At the r2SCAN+rVV10 level, the band of the O-H stretch of weakly hydrogen-bonded OH bonded to Si (the lower in wavenumber of 2 such; 3 modes per cell) at the reacting site before the step O-H* + Si(nPr)(OMe)3 → O-Si(OMe)3* + C3H8 on α-cristobalite SiO2(101) with 4.9 single silanols per nm² (1.6 nm² cell) (remark: such values missed their lab check in r2SCAN+rVV10) shows an intensity-weighted centroid of the harmonic frequencies of 3696 cm-1 and a harmonic frequency with H replaced by D of 2692 cm-1.

At the RPBE at r2SCAN's lattice level, a pair made of Ga at the Zn position and Na at the Zn position (GaZn–NaZn) in wurtzite zinc oxide (charge 0, C1 symmetry, local vibrational mode: the 2nd highest of 3 found about its light atoms, mostly of atoms other than the defect's Na) (remark: its lab check passed, but had no case like this; the defect has a further local mode, which wasn't calculated; may lie within the host's longitudinal optical band) shows a ν_harm of 590 cm-1.

According to PBEsol at r2SCAN's lattice, Y on Al's site next to interstitial H in wurtzite AlN (P63mc) (charge -1, Cs symmetry, local vibrational mode: the 2nd highest of 3) has a ν_harm of 1475 cm-1.

At the r2SCAN+rVV10 level, the band of the Ti-N stretch of N bonded to two C and Ti (one mode per cell) at the reacting site after the step Ti(NMe2)4 → Ti(NMe2)3* + NMe2* on adsorbate-free Ir(111) (lateral cell size 1.0 nm²) (remark: such values missed their lab check in r2SCAN+rVV10; the product may have lower forms) shows a ν̃_harm of 568 cm-1 and a harmonic frequency with H replaced by D of 516 cm-1.

At the PBEsol level, the band of the antisymmetric Hf-O stretch of O bonded to two Al and Hf (mixed with the Al-O stretch of O bonded to two Al and Hf; one mode per cell) at the reacting site after the step O-H* + O-Hf(OH)3* → (O)2Hf(OH)2* + H2O (earlier: HfCl4 binds at O-H and loses Cl as HCl, then H2O replaces the grafted group's Cl with OH, releasing HCl (three times)) on hydroxylated α-Al2O3(0001) slab bearing 15.3 bridging OH per square nanometer of surface (lateral cell size 1.4 nm²) (remark: such values missed their lab check in r2SCAN+rVV10; the product may have lower forms; less sure, as it couples to atoms that were held) shows a ν̃_harm of 727 cm-1.

According to r2SCAN, a pair made of substitutional N and substitutional Sn (NGe–SnGe) in diamond-cubic germanium (Fd-3m) (at the measured lattice, charge 0, C3v symmetry, local vibrational mode: the 2nd highest of 2, 2-fold degenerate) has a ν_harm of 363 cm-1, a harmonic vibrational frequency (64-site supercell, single k-point) of 364 cm-1 and a harmonic LVM frequency (defect nitrogen as ¹⁵N instead of ¹⁴N) of 352 cm-1.

According to rev-vdW-DF2, the band of the N-C stretch of CH3 bonded to N (mixed with the N-C stretch of CH2 bonded to N and Ru; one mode per cell) at the reacting site after the step NMe2* → MeN=CH2* + H* (earlier: NMe2 is adsorbed alone) on adsorbate-free Ru(0001) (lateral cell size 1.0 nm²) (remark: such values missed their lab check in r2SCAN+rVV10; the product may have lower forms) has a ν̃_harm of 1083 cm-1.

According to r2SCAN+rVV10, the band of the symmetric Ti-O stretch of O bonded to three Ti (the lower in wavenumber of 2 such; 11 modes per cell) on TiN(111), with a full layer of O in the places of the next N (0.9 nm² cell) (remark: such values missed their lab check in r2SCAN+rVV10; an idealized termination) has an intensity-weighted centroid of the harmonic frequencies of 547 cm-1.

At the RPBE at r2SCAN's lattice level, a pair made of N at the O position and an O monovacancy (NO–VO) in hafnon (hafnium silicate) (charge +2, Cs symmetry, local vibrational mode: the only one, mainly a stretch of Si-N, in a phonon gap) (remark: its lab check passed, but had no case like this) shows a ν_harm of 825 cm-1.

At the rev-vdW-DF2 level, the band of the symmetric C-H stretch of CH3 bonded to Si (3 modes per cell) at the reacting site after the step SiMe3(NMe2) → SiMe3* + NMe2* on clean β-Ga2O3(010) surface (lateral cell size 1.4 nm²) (remark: such values missed their lab check in r2SCAN+rVV10; the product may have lower forms) shows an intensity-weighted centroid of the harmonic frequencies of 2897 cm-1.

At the r2SCAN level, a pair made of Al at the Zn position and a Zn monovacancy (AlZn–VZn) in sphalerite (zinc sulfide) (charge -1, Cs symmetry, local vibrational mode: the 4th highest of 5 found about its light atoms, mostly of atoms other than the defect's Al, in a phonon gap) (remark: its lab check passed, but had no case like this; the defect has a further local mode, which wasn't calculated) shows a ν_harm of 254 cm-1 and a harmonic vibrational wavenumber after ³²S → ³⁴S substitution of one S atom 2.21 Å from the Al of the defect of 252 cm-1.

At the PBEsol level, the band of the Si-H stretch of SiH bonded to two Cl and N (one mode per cell) at the reacting site after the step N-H* + SiHCl3 → N-SiHCl2* + HCl on β-Si3N4(0001) with NH2 and NH coverages of 6.0 and 6.0 nm⁻² (lateral cell size 1.5 nm²) (remark: such values missed their lab check in r2SCAN+rVV10; the product may have lower forms) shows a ν̃_harm of 2186 cm-1.

At the PBEsol level, the band of the antisymmetric deformation of GeH3 bonded to Si (4 modes per cell) at the reacting site after the step Ge2H6(g) → GeH3* + GeH3* (at an adatom and the nearest rest atom (bare Si and bare Si)) on clean, adatom-reconstructed silicon(111)-2×2 surface (lateral cell size 1.5 nm²) (remark: the product may have lower forms) shows an intensity-weighted centroid of the harmonic frequencies of 837 cm-1.

At the rev-vdW-DF2 level, the band of the antisymmetric deformation of CH3 bonded to three Mo (the higher in wavenumber of 2 such; one mode per cell) at the reacting site after the step AlMe2(OiPr) → AlMe(OiPr)* + Me* on bare Mo(110) (1.1 nm² cell) (remark: such values missed their lab check in r2SCAN+rVV10; the product may have lower forms) shows a ν̃_harm of 1303 cm-1.

At the HSE06 at r2SCAN's lattice level, N on O's site next to a vacancy of La in hexagonal La2O3 (P-3m1) (charge +2, at a 4-fold site of O, C1 symmetry, local vibrational mode: the highest of 3, mainly a stretch of O-N) (remark: its lab check passed, but had no case like this) shows a ν_harm of 1447 cm-1.

According to PBEsol, the band of the O-H stretch of weakly hydrogen-bonded OH bonded to Ga and In (one mode per cell) at the reacting site after the step O-H* + Si2Cl6 → O-Si(SiCl3)Cl2* + HCl (SiCl3 = trichlorosilyl) on amorphous InGaZnO4 with 6.9 OH per nm² (1.2 nm² cell) (remark: such values missed their lab check in r2SCAN+rVV10; one small patch, and a learned potential made the glass; the product may have lower forms) has a ν̃_harm of 3535 cm-1.

According to r2SCAN, a pair made of C at the As position and Te at the As position (CAs–TeAs) in ZB gallium arsenide (charge 0, Cs symmetry, local vibrational mode: the 3rd highest of 3, mainly a stretch of Ga-C) has a ν_harm of 555 cm-1, a harmonic vibrational frequency (64-site supercell, single k-point) of 553 cm-1 and a vibrational frequency in the harmonic approximation with the defect's C labelled as ¹³C rather than ¹²C of 534 cm-1.

According to PBEsol at r2SCAN's lattice, a pair made of F at the O position and a H interstitial (F_O–H_i) in cubic yttrium oxide (charge 0, C1 symmetry, local vibrational mode: the 2nd highest of 3) has a harmonic vibrational frequency (80-site supercell, single k-point) of 1082 cm-1.

According to r2SCAN, Sc on Si's site next to Si on C's site in 4H-SiC (P63mc) (4H polytype, charge +3, Cs symmetry, local vibrational mode: the 3rd highest of 3, mostly of atoms other than the defect's Si, in a phonon gap) (remark: its lab check passed, but had no case like this) has a ν_harm of 645 cm-1.

At the r2SCAN+rVV10 level, the band of the antisymmetric Rh-O stretch of O bonded to C and three Rh (mixed with the skeletal bend at Rh bonded to O and 9 Rh; the higher in wavenumber of 2 such; one mode per cell) at the reacting site before the step OMe* + H* → MeOH (earlier: MeOH dissociates at a bond to H) on adsorbate-free Rh(111) (lateral cell size 1.0 nm²) (remark: such values missed their lab check in r2SCAN+rVV10) shows a ν̃_harm of 357 cm-1 and a harmonic frequency with H replaced by D of 342 cm-1.

According to RPBE at r2SCAN's lattice, a pair made of N at the O position and Zn at the In position (NO–ZnIn) in bixbyite indium oxide (charge +2, C1 symmetry, local vibrational mode: the only one, mainly a stretch of O-N) (remark: its lab check passed, but had no case like this) has a ν_harm of 1343 cm-1.

At the HSE06 at r2SCAN's lattice level, Ga on Sn's site next to interstitial H in rutile SnO2 (P42/mnm) (charge 0, Cs symmetry, local vibrational mode: the 3rd highest of 4, a bend or wag of H across its bond to O) shows a ν_harm of 881 cm-1.

According to PBEsol, the band of the Mo-O stretch of O bonded to Mo and W (one mode per cell) at the reacting site after the step MoOCl4 → MoOCl3* + Cl* on bare W(110) (1.1 nm² cell) (remark: such values missed their lab check in r2SCAN+rVV10; the product may have lower forms) has a ν̃_harm of 469 cm-1.

According to r2SCAN, a pair made of Sc at the Ga position and a native N interstitial (Sc_Ga–N_i) in wurtzite gallium nitride (P6_3mc) (charge 0, C1 but nearly Cs symmetry, local vibrational mode: the highest of 3, mainly a stretch of N-N) has a ν_harm of 1289 cm-1, a harmonic LVM frequency (defect nitrogen as ¹⁵N instead of ¹⁴N) of 1263 cm-1 and a vibrational frequency in the harmonic approximation with an N at 1.34 Å from the defect's N labeled as ¹⁵N rather than ¹⁴N of 1271 cm-1.

According to PBEsol at r2SCAN's lattice, a pair made of Ba at the Hf position and S at the O position (BaHf–SO) in m-hafnium oxide (charge +4, at a 3-fold site of O, C1 symmetry, local vibrational mode: the 3rd highest of 3, mainly a stretch of O-S) (remark: its lab check passed, but had no case like this; may lie within the host's longitudinal optical band) has a ν_harm of 800 cm-1.

According to PBEsol, the band of the C-H stretch of CH3 bonded to N (the higher in wavenumber of 2 such; one mode per cell) at the reacting site after the step SiMe3(NMe2) → SiMe3* + NMe2* on bare (-111) surface of monoclinic ZrO2 (lateral cell size 1.3 nm²) (remark: such values missed their lab check in r2SCAN+rVV10; the product may have lower forms) has a ν̃_harm of 2937 cm-1.

According to RPBE at r2SCAN's lattice, a pair made of C at the O position and Ga at the Hf position (CO–GaHf) in ordered Hf0.5Zr0.5O2 (Pc) (polar orthorhombic phase, Hf and Zr in alternate (001) planes, charge +1, at a 4-fold site of O, C1 symmetry, local vibrational mode: the highest of 2) (remark: its lab check passed, but had no case like this) has a ν_harm of 925 cm-1.

At the RPBE level, a pair made of O at the Se position and a Se monovacancy (OSe–VSe) in 2H-tungsten diselenide (2H polytype, at the measured lattice, charge -1, Cs but nearly C3v symmetry, local vibrational mode: the 2nd highest of 3) shows a ν_harm of 472 cm-1.

According to r2SCAN, a pair made of C at the S position and C at the S position (CS–CS) in tungstenite (tungsten disulfide) (P6_3/mmc) (2H polytype, at the measured lattice, charge -1, D3h symmetry, local vibrational mode: the 5th highest of 5, mostly of atoms other than the defect's C and C, in a phonon gap) (remark: its lab check passed, but had no case like this) has a ν_harm of 203 cm-1 and an ω_harm (both defect ¹²C → ¹³C) of 202 cm-1.